Simulation summary

## MgScPd4Ga2 in No. 166, neutral Sc(Pd) defect (next to 4 Ga, 3 Mg and 1 Sc), 32-atom cell, from the pure elements
rev-vdW-DF2 results
remark: doubtful: it includes the strain energy of another functional's geometry
defect formation energy: 1.03 eV

## ordered Sn0.2Ge0.2Si0.6 in No. 166, Sb(Sn) defect, 1 in 6
r2SCAN results
cell length a: 4.043 angstrom
lattice parameter c: 49.50 angstrom
mean dopant–neighbour distance over the 4 closest atoms: 2.584 angstrom
lattice volume change on a per-atom basis: -0.170 %

## In4GeS3 in No. 59
r²SCAN+rVV10 results
density of states N(E) averaged over approximately E_F ± 0.4 eV: 0.226 states/eV per atom

## La2PdO2 in No. 139
PBEsol results
directionally averaged hole effective mass (harmonic mean): 0.205 m₀
G_H: 23.39 GPa
E_VRH: 62.73 GPa
c11: 133.0 GPa
c12: 43.58 GPa